We ran DFT (PBE) on tetragonal HoB2C2 (P4/mbm) (remark: 4f moments left out) and found that its net magnetic moment is 0.00 μB/atom.
We ran r2SCAN meta-GGA on hexagonal Mo2Ni3Ir3 (P-6m2) and found that its net magnetic moment is 0.05 μB/atom.